DFT results

Compound & Space group & System & Method & Result \\
\hline
KCoS2 & R-3m & (10-14) surface, no spin & r²SCAN+rVV10 & surface energy γ 0.51 J/m2 \\
K2PtF6 & P-3m1 & - & r²SCAN+rVV10 & theoretical density 5.05 g/cm3; ΔE vs. competing phases -79 meV per atom; crystal binding energy relative to isolated atoms 3.89 eV/atom \\